Calculated properties

When monoclinic W₃Ta₄Ti₄ in C2/m is calculated with LDA (remark: doubtful: it includes the strain energy of another functional's geometry), the enthalpy of formation is 0.0 eV atom⁻¹.
We ran PBEsol on PdAuNiSn2 in P3m1 and found that its enthalpy of formation is -0.3 eV atom⁻¹.
We ran r2SCAN on TaPd in P4/mmm and found that its enthalpy of formation is -0.3 eV atom⁻¹.
We ran SevenNet-l3i5 (machine-learned potential) on ZrIrGa2 in Cmcm and found that its enthalpy of formation is -0.7 eV atom⁻¹.
When tetragonal Ga₂Co₃Fe in P4/mmm is calculated with PET-OMat-S (machine-learned potential), the enthalpy of formation is -0.2 eV atom⁻¹.
When ZnAl2O4 spinel in Fd-3m is calculated with AM05 (remark: doubtful: it includes the strain energy of another functional's geometry), the enthalpy of formation is -2.6 eV atom⁻¹. When it is measured, the formation enthalpy is -2071.1 kJ/mol (cubic, 298 K).
When HfPTe in Immm is calculated with PBEsol, the enthalpy of formation is -0.9 eV atom⁻¹.
When orthorhombic Ti₂N₂S in Cmc2₁ is calculated with PBEsol, the enthalpy of formation is -1.3 eV atom⁻¹.